Computed values

Compound; Symmetry; System; Method; Remark; Result; lab value
FeNi₄; Immm, #71; +3% biaxial strain in (100), no Poisson relaxation; HSE06; -; "density of states within about 0.2 eV of the Fermi energy 0.401 states/eV per atom; spin polarisation of the electronic states near the Fermi level -37.12 %; highest spin magnetic moment among all atomic sites 3.397 μB; E(ε) − E(0) 21.16 meV atom⁻¹; average in-plane stress (tensile positive) 8.980 GPa"; -
HfTeH2; R3m; -; MS-PBEl; -; cell volume per atom 13.6 A^3/atom; -
Ag₂CaSiSSe₃; Cm, #8; -; PBEsol; -; calculated bandgap energy 1.22 eV; -
Cs2PtF4Cl2; I4/mmm; -2% uniaxial strain along [001]; PBEsol; -; static dielectric constant κ 6.9; -
ScRuNiIn; F-43m; -; r2SCAN; without LO-TO splitting; highest optical phonon frequency at Γ 241 cm-1; -
Sr₂Ge (distrontium germanide); Fm-3m, #225; -; LDA; -; "polycrystalline Poisson's ratio ν (Hill average) 0.262; aggregate compressional wave velocity VP 3.815 km/s; transverse acoustic velocity vT in polycrystalline form 2.167 km/s; Debye temperature ΘD from the average sound velocity 219.8 K"; -
TiNb5In2; I4/mmm; -; PBEsol; -; cell volume per atom 18.1 A^3/atom; -
PtB (platinum monoboride); I4/mmm, #139; -; r2SCAN; -; "unit-cell parameter a 3.817 Å; lattice parameter c 7.508 Å; theoretical density 12.50 g/cm3; nearest-neighbor distance averaged over all atoms 1.937 Å"; PtB (hexagonal, P63/mmc): density 17.25 g/cm³ (theoretical density)
Cd₄Hg₃S₆Se; R3m, #160; pressurized to 1 GPa; HSE06; -; calculated direct gap Eg,dir 0.680 eV; -
CdTi₄SnC₂; P-6m2, #187; -; HSE06; -; density of states within about 0.2 eV of the Fermi energy 0.274 states/eV per atom; -
FrScO2; P63/mmc; -; PET-MAD-S 1.6 (machine-learned potential); -; "elastic tensor component C44 20.54 GPa; polycrystalline Poisson's ratio ν (Hill average) 0.328; aggregate compressional wave velocity VP 4.925 km/s; transverse acoustic velocity vT in polycrystalline form 2.489 km/s; Debye temperature ΘD from the average sound velocity 320.9 K"; -
Y2NiZn; P4/mmm; on the lattice of Y2AuZn; r2SCAN; -; "nearest-neighbor distance averaged over all atoms 3.065 Å; mean bond length between the Ni site and its 8 nearest neighbours 3.037 Å"; -